Computed values

r2SCAN with spin–orbit coupling + Boltzmann transport with a constant mean free path run on CuBi (space group Pmma), r2SCAN structure, axes b < a < c (remark: the same calculation in r2SCAN missed its lab check; without dispersion, so weakly bound layers or chains may lie too far apart; so anisotropic that a polycrystal's value can lie far from the mean) finished: apparent carrier density from the size of the mean Hall coefficient at 295 K = 1.90 ×10²² cm⁻³, Hall mobility at 295 K per nm of mean free path = 1.23 cm²/(V s)
HSE06 run on α-quartz SiO2 (space group P3221), C on O's site next to interstitial H, charge 0, spin 1/2, about C1 symmetry, nucleus: C with 1 H at 1.08 Å and 2 Si at 1.80 Å, part of the defect and with the most spin finished: isotropic ¹³C hyperfine coupling a = 65.1 MHz, axial ¹³C hyperfine coupling b (A∥ = a + 2b) = 72.3 MHz, net spin on the atom (in its Voronoi cell) = 0.784 electrons, net s spin on the atom (in its PAW sphere) = 0.023 electrons, net p spin on the atom (in its PAW sphere) = 0.402 electrons
ωB97M-V/SMD//B3LYP-D4 run on Si–N bond cleavage by aqueous HF2⁻ in the silicon nitride cluster model Si(NH2)2F-NHSiH3, extra explicit waters: 6, etchant: 1 M, mechanism: associative (remark: this method missed its lab check; probably overstates the barrier, as another protonated group would leave first; ωB97M-V's Si-N barriers are far below those from measured etch rates) finished: Gibbs energy barrier at 25 °C (largest rise from the reactants or any minimum reached first) = 57.6 kJ/mol, log10 of the Eyring rate per bond in s⁻¹ (25 °C, 1 mol/L of etchant) = 2.7
rev-vdW-DF2 run on CH3CH2OH* → CH2CH2OH* + H* on Mo(110) precovered with 5.3 Br/nm², lateral cell area: 1.12 nm² (remark: this method missed its lab check on clean surfaces' barriers; the layer rearranges into a higher form than its reference, and a lower one may exist) finished: activation barrier from the adsorbed reactant = 0.98 eV, reverse activation barrier from the separately adsorbed products = 1.00 eV